Calculated properties

| Formula | Symmetry | Case | Theory | Remark | Volume [Å³ per atom] |
|---|---|---|---|---|---|
| trigonal TiCrN$_2$ | P-3m1 | biaxial ε$_∥$ = -0.5%, (0001) plane | PET-OMat-S (machine-learned potential) | - | 9 |
| orthorhombic ordered PbHf$_{0.5}$Ti$_{0.5}$O$_3$ | Pmm2 | - | GGA-PBEsol | doubtful | 13 |